Calculated properties

| Formula | System | Theory | Remark | Result |
|---|---|---|---|---|
| vitreous ZnSnO3 | one Ne atom, at one cell's bottleneck, in a ring of 2 Sn, 4 Zn and 6 O atoms, centred 1.44 Å from the nearest atom of the undisturbed glass, closest contact Ne to O 2.18 Å | rev-vdW-DF2 on r²SCAN+rVV10 geometries | not checked against measurements; a learned potential made the glass; bonds of the glass change | barrier to permeation (highest point of the easiest path through the glass, relative to the free gas) 2.74 eV |
| amorphous Y2Si2O7 | one He atom, at one cell's bottleneck, in a ring of 3 Y and 3 O atoms, centred 1.88 Å from the nearest atom of the undisturbed glass, closest contact He to O 2.09 Å | r²SCAN on r²SCAN+rVV10 geometries | not checked against measurements; a learned potential made the glass; bonds of the glass change | barrier to permeation (highest point of the easiest path through the glass, relative to the free gas) 1.27 eV; barrier to diffusion (highest point of the easiest path through the glass, relative to the lowest site) 1.17 eV |
| vitreous MgAl2O4 | one H2 molecule | r²SCAN+rVV10 | not checked against measurements; a learned potential made the glass; in some cells a lower path may be missing | barrier to permeation (highest point of the easiest path through the glass, relative to the free gas, median over 5 cells) 1.84 eV; barrier to permeation with zero-point energy (highest point of the easiest path through the glass, relative to the free gas, median over 5 cells) 2.01 eV; barrier to diffusion (highest point of the easiest path through the glass, relative to the lowest site, median over 5 cells) 1.69 eV; barrier to diffusion with zero-point energy (highest point of the easiest path through the glass, relative to the lowest site, median over 5 cells) 1.75 eV |
| vitreous ZrO2 | one triplet O2 molecule, closest guest–host pair O···Zr at 2.18 Å, in one cell's bottleneck centred 0.95 Å from the nearest atom of the glass without the guest | PBE0-D3(BJ) on r²SCAN+rVV10 geometries | not checked against measurements; a learned potential made the glass; bonds of the glass change; the search can miss sites where the gas takes an electron or reacts; for the intact gas, which may also react with the glass; the gas reacts beyond the saddle; a structure isn't fully relaxed; the gas is partly an ion, which semilocal DFT favours; some of the gas's spin passes to the glass; the top is approximate, as no saddle converged | barrier to permeation (highest point of the easiest path through the glass, relative to the free gas) 3.75 eV; barrier to diffusion (highest point of the easiest path through the glass, relative to the lowest site) 2.67 eV |
| OH-containing amorphous SiO2 (OH/Si molar ratio 1/6, cell composition Si36O75H6) | one Cl2 molecule, closest guest–host pair Cl···H at 2.75 Å, in one cell's bottleneck centred 2.2 Å from the nearest atom of the glass without the guest | rev-vdW-DF2 on r²SCAN+rVV10 geometries | not checked against measurements; the glass is a bond-switching model | barrier to permeation (highest point of the easiest path through the glass, relative to the free gas) 0.82 eV; barrier to diffusion (highest point of the easiest path through the glass, relative to the lowest site) 1.39 eV |
| amorphous GeS2 | one CO molecule, at one cell's bottleneck, centred 2.52 Å from the nearest atom of the undisturbed glass, closest contact C to S 2.91 Å | r²SCAN on r²SCAN+rVV10 geometries | not checked against measurements; a learned potential made the glass; one of the path's saddles is unconfirmed, so the barrier may be too low | barrier to permeation (highest point of the easiest path through the glass, relative to the free gas) 0.63 eV; barrier to diffusion (highest point of the easiest path through the glass, relative to the lowest site) 0.72 eV |
| vitreous CaMgSi2O6 | one N2 molecule, at one cell's bottleneck, in a ring of 1 Ca, 1 Mg, 4 Si and 6 O atoms, centred 1.71 Å from the nearest atom of the undisturbed glass, closest contact N to Ca 2.47 Å | PBE0-D3(BJ) on r²SCAN+rVV10 geometries | not checked against measurements; a learned potential made the glass; bonds of the glass change | barrier to permeation (highest point of the easiest path through the glass, relative to the free gas) 2.02 eV; barrier to diffusion (highest point of the easiest path through the glass, relative to the lowest site) 1.42 eV |
| vitreous Ga2O3 | one triplet O2 molecule, at one cell's bottleneck, in a ring of 6 Ga and 6 O atoms, centred 1.56 Å from the nearest atom of the undisturbed glass, closest contact O to O 2.32 Å | PBE0-D3(BJ) on r²SCAN+rVV10 geometries | not checked against measurements; a learned potential made the glass; bonds of the glass change; the search can miss sites where the gas takes an electron or reacts | barrier to permeation (highest point of the easiest path through the glass, relative to the free gas) 3.39 eV; barrier to diffusion (highest point of the easiest path through the glass, relative to the lowest site) 2.60 eV |
| vitreous Y2O3 | one Ar atom, closest guest–host pair Ar···O at 2.61 Å, in one cell's bottleneck centred 1.71 Å from the nearest atom of the glass without the guest | PBE0-D3(BJ) on r²SCAN+rVV10 geometries | not checked against measurements; a learned potential made the glass; bonds of the glass change; a lower path may be missing | barrier to permeation (highest point of the easiest path through the glass, relative to the free gas) 4.16 eV; barrier to diffusion (highest point of the easiest path through the glass, relative to the lowest site) 2.98 eV |
| vitreous WO3 | one He atom, closest guest–host pair He···O at 3.64 Å, in one cell's bottleneck centred 3.65 Å from the nearest atom of the glass without the guest | r²SCAN+rVV10 | not checked against measurements; a learned potential made the glass; its cells are open ones, with large voids; the top is approximate, as no saddle converged | barrier to permeation (highest point of the easiest path through the glass, relative to the free gas) -0.01 eV; zero-point correction to the barrier to permeation 0.01 eV |
| vitreous Sc2O3 | one He atom, at one cell's bottleneck, in a ring of 4 Sc and 4 O atoms, centred 1.5 Å from the nearest atom of the undisturbed glass, closest contact He to O 2.04 Å | r²SCAN on r²SCAN+rVV10 geometries | not checked against measurements; a learned potential made the glass | barrier to permeation (highest point of the easiest path through the glass, relative to the free gas) 1.42 eV; barrier to diffusion (highest point of the easiest path through the glass, relative to the lowest site) 0.89 eV |
| vitreous ZrSiO4 | one Kr atom, at one cell's bottleneck, in a ring of 3 Zr, 2 Si and 5 O atoms, centred 2.14 Å from the nearest atom of the undisturbed glass, closest contact Kr to O 2.56 Å | rev-vdW-DF2 on r²SCAN+rVV10 geometries | not checked against measurements; a learned potential made the glass; bonds of the glass change | barrier to permeation (highest point of the easiest path through the glass, relative to the free gas) 3.26 eV; barrier to diffusion (highest point of the easiest path through the glass, relative to the lowest site) 2.56 eV |
| vitreous GeSe2 | one CH4 molecule, closest guest–host pair H···Se at 2.51 Å, in one cell's bottleneck centred 2.5 Å from the nearest atom of the glass without the guest | PBE0-D3(BJ) on r²SCAN+rVV10 geometries | not checked against measurements; a learned potential made the glass | barrier to permeation (highest point of the easiest path through the glass, relative to the free gas) 0.71 eV; barrier to diffusion (highest point of the easiest path through the glass, relative to the lowest site) 1.04 eV |
| B-doped silica glass with B/Si = 4/15 (simulated as Si30B8O72) | one NH3 molecule, at one cell's bottleneck, in a ring of 7 Si, 1 B and 8 O atoms, centred 1.77 Å from the nearest atom of the undisturbed glass, closest contact H to O 2.14 Å | PBE0-D3(BJ) on r²SCAN+rVV10 geometries | not checked against measurements; the glass is a bond-switching model; a lower path may be missing | barrier to permeation (highest point of the easiest path through the glass, relative to the free gas) 0.44 eV; barrier to diffusion (highest point of the easiest path through the glass, relative to the lowest site) 1.67 eV |
| vitreous Zr2Al2O7 | one Ar atom | PBE0-D3(BJ) on r²SCAN+rVV10 geometries | not checked against measurements; a learned potential made the glass; in some cells a lower path may be missing, or one of the path's saddles is unconfirmed, so the barrier may be too low | barrier to permeation (highest point of the easiest path through the glass, relative to the free gas, median over 5 cells) 5.40 eV; barrier to diffusion (highest point of the easiest path through the glass, relative to the lowest site, median over 5 cells) 4.02 eV |
| amorphous Al3O3N | one Kr atom, at one cell's bottleneck, centred 1.16 Å from the nearest atom of the undisturbed glass, closest contact Kr to Al 2.45 Å | r²SCAN on r²SCAN+rVV10 geometries | not checked against measurements; a learned potential made the glass; bonds of the glass change; the gas only turns or shifts at the saddle; a lower path may be missing | barrier to permeation (highest point of the easiest path through the glass, relative to the free gas) 6.91 eV; barrier to diffusion (highest point of the easiest path through the glass, relative to the lowest site) 4.48 eV |
| vitreous HfAl2O5 | one Ar atom, closest guest–host pair Ar···O at 2.43 Å, in one cell's bottleneck centred 1.09 Å from the nearest atom of the glass without the guest | r²SCAN+rVV10 | not checked against measurements; a learned potential made the glass; bonds of the glass change; one of the path's saddles is unconfirmed, so the barrier may be too low | barrier to permeation (highest point of the easiest path through the glass, relative to the free gas) 5.52 eV; barrier to diffusion (highest point of the easiest path through the glass, relative to the lowest site) 3.69 eV; zero-point correction to the barrier to permeation 0.03 eV |
| amorphous SiOₓ with x = 1.5 (modelled as Si44O66) | one NH3 molecule, at one cell's bottleneck, centred 2.77 Å from the nearest atom of the undisturbed glass, closest contact H to O 2.32 Å | rev-vdW-DF2 on r²SCAN+rVV10 geometries | not checked against measurements; the glass is a bond-switching model; for the intact gas, which may also react with the glass; the gas only turns or shifts at the saddle; one of the path's saddles is unconfirmed, so the barrier may be too low | barrier to permeation (highest point of the easiest path through the glass, relative to the free gas) 0.12 eV; barrier to diffusion (highest point of the easiest path through the glass, relative to the lowest site) 0.83 eV |
| amorphous SiO_x (x = 1.75) in a supercell of composition Si40O70 | one NH3 molecule, at one cell's bottleneck, in a ring of 7 Si and 7 O atoms, centred 1.78 Å from the nearest atom of the undisturbed glass, closest contact N to Si 1.93 Å | PBE0-D3(BJ) on r²SCAN+rVV10 geometries | not checked against measurements; the glass is a bond-switching model | barrier to permeation (highest point of the easiest path through the glass, relative to the free gas) 0.42 eV; barrier to diffusion (highest point of the easiest path through the glass, relative to the lowest site) 1.07 eV |
| amorphous LaAlO3 | one Ar atom, at one cell's bottleneck, in a ring of 1 Al, 3 La and 4 O atoms, centred 1.14 Å from the nearest atom of the undisturbed glass, closest contact Ar to O 2.52 Å | PBE0-D3(BJ) on r²SCAN+rVV10 geometries | not checked against measurements; a learned potential made the glass; bonds of the glass change | barrier to permeation (highest point of the easiest path through the glass, relative to the free gas) 3.53 eV; barrier to diffusion (highest point of the easiest path through the glass, relative to the lowest site) 2.44 eV |
| amorphous MgSiO3 | one He atom, at one cell's bottleneck, in a ring of 3 Mg, 1 Si and 4 O atoms, centred 2.02 Å from the nearest atom of the undisturbed glass, closest contact He to O 2.15 Å | r²SCAN on r²SCAN+rVV10 geometries | not checked against measurements; a learned potential made the glass | barrier to permeation (highest point of the easiest path through the glass, relative to the free gas) 0.82 eV; barrier to diffusion (highest point of the easiest path through the glass, relative to the lowest site) 0.75 eV |
| amorphous SiBCN with 8% H (modelled as Si28B24N54C8H10) | one NO molecule | r²SCAN+rVV10 | not checked against measurements; the glass is a bond-switching model; the search can miss sites where the gas takes an electron or reacts; for the intact gas, which may also react with the glass; may be too low, as a cell with no path isn't counted; in some cells what the saddle joins is unconfirmed, or the barrier is only a lower bound for its path, or the top is approximate, as no saddle converged | barrier to permeation (highest point of the easiest path through the glass, relative to the free gas, median over 4 cells) 0.70 eV; barrier to permeation with zero-point energy (highest point of the easiest path through the glass, relative to the free gas, median over 4 cells) 0.75 eV |
| vitreous As2Se3 | one H2O molecule, closest guest–host pair H···Se at 2.15 Å, in one cell's bottleneck centred 2.07 Å from the nearest atom of the glass without the guest | r²SCAN+rVV10 | not checked against measurements; a learned potential made the glass; one of the path's saddles is unconfirmed, so the barrier may be too low; a lower path may be missing | barrier to permeation (highest point of the easiest path through the glass, relative to the free gas) 0.40 eV; barrier to diffusion (highest point of the easiest path through the glass, relative to the lowest site) 0.91 eV; zero-point correction to the barrier to permeation 0.07 eV |
| vitreous GeSe | one H2O molecule, closest guest–host pair H···Se at 2.33 Å, in one cell's bottleneck centred 2.62 Å from the nearest atom of the glass without the guest | r²SCAN on r²SCAN+rVV10 geometries | not checked against measurements; a learned potential made the glass | barrier to permeation (highest point of the easiest path through the glass, relative to the free gas) 0.24 eV; barrier to diffusion (highest point of the easiest path through the glass, relative to the lowest site) 0.71 eV |
| amorphous Si2N2O | one H2O molecule, at one cell's bottleneck, in a ring of 6 Si, 4 N and 2 O atoms, centred 1.89 Å from the nearest atom of the undisturbed glass, closest contact H to O 1.29 Å | r²SCAN+rVV10 | not checked against measurements; a learned potential made the glass; for the intact gas, which may also react with the glass | barrier to permeation (highest point of the easiest path through the glass, relative to the free gas) 2.77 eV; barrier to diffusion (highest point of the easiest path through the glass, relative to the lowest site) 3.53 eV; zero-point correction to the barrier to permeation 0.11 eV |
| ordinary-density a-SiO2 constructed with a bond-switching algorithm | one HF molecule, at one cell's bottleneck, in a ring of 7 Si and 7 O atoms, centred 2.45 Å from the nearest atom of the undisturbed glass, closest contact H to O 1.62 Å | r²SCAN on r²SCAN+rVV10 geometries | not checked against measurements; the glass is a bond-switching model | barrier to permeation (highest point of the easiest path through the glass, relative to the free gas) 0.06 eV; barrier to diffusion (highest point of the easiest path through the glass, relative to the lowest site) 0.42 eV |
| SiN:H (Si-rich, amorphous, H content 13 at.%, model Si52N56H16) | one N2 molecule, at one cell's bottleneck, in a ring of 6 Si and 3 N atoms, centred 1.44 Å from the nearest atom of the undisturbed glass, closest contact N to N 2.18 Å | PBE0-D3(BJ) on r²SCAN+rVV10 geometries | not checked against measurements; the glass is a bond-switching model; for the intact gas, which may also react with the glass; the gas is partly an ion, which semilocal DFT favours | barrier to permeation (highest point of the easiest path through the glass, relative to the free gas) 4.67 eV; barrier to diffusion (highest point of the easiest path through the glass, relative to the lowest site) 4.47 eV |
| hydrogenated amorphous silicon carbon nitride (SiCN:H) with 39 at.% H (model composition Si36N22C28H54) | one CO2 molecule, at one cell's bottleneck, in a ring of 14 Si, 8 C and 6 N atoms, centred 1.98 Å from the nearest atom of the undisturbed glass, closest contact O to H 2.27 Å | rev-vdW-DF2 on r²SCAN+rVV10 geometries | not checked against measurements; the glass is a bond-switching model; for the intact gas, which may also react with the glass | barrier to permeation (highest point of the easiest path through the glass, relative to the free gas) 0.32 eV; barrier to diffusion (highest point of the easiest path through the glass, relative to the lowest site) 0.74 eV |
| vitreous GeO2 | one Ar atom, at one cell's bottleneck, in a ring of 11 Ge and 11 O atoms, centred 1.79 Å from the nearest atom of the undisturbed glass, closest contact Ar to O 2.65 Å | r²SCAN on r²SCAN+rVV10 geometries | not checked against measurements; a learned potential made the glass | barrier to permeation (highest point of the easiest path through the glass, relative to the free gas) 1.82 eV; barrier to diffusion (highest point of the easiest path through the glass, relative to the lowest site) 1.81 eV |
| vitreous TiSi2O6 | one CO molecule, at one cell's bottleneck, in a ring of 2 Ti, 4 Si and 6 O atoms, centred 1.91 Å from the nearest atom of the undisturbed glass, closest contact O to O 2.55 Å | r²SCAN on r²SCAN+rVV10 geometries | not checked against measurements; a learned potential made the glass | barrier to permeation (highest point of the easiest path through the glass, relative to the free gas) 1.21 eV |
| amorphous Al2SiO5 | one Kr atom, at one cell's bottleneck, in a ring of 4 Al, 2 Si and 6 O atoms, centred 1.93 Å from the nearest atom of the undisturbed glass, closest contact Kr to O 2.62 Å | r²SCAN+rVV10 | not checked against measurements; a learned potential made the glass; bonds of the glass change; one of the path's saddles is unconfirmed, so the barrier may be too low | barrier to permeation (highest point of the easiest path through the glass, relative to the free gas) 3.16 eV; barrier to diffusion (highest point of the easiest path through the glass, relative to the lowest site) 2.64 eV; zero-point correction to the barrier to permeation 0.02 eV |
| vitreous In2O3 | one He atom | rev-vdW-DF2 on r²SCAN+rVV10 geometries | not checked against measurements; a learned potential made the glass; in some cells a lower path may be missing | barrier to permeation (highest point of the easiest path through the glass, relative to the free gas, median over 5 cells) 1.91 eV; barrier to diffusion (highest point of the easiest path through the glass, relative to the lowest site, median over 5 cells) 1.40 eV |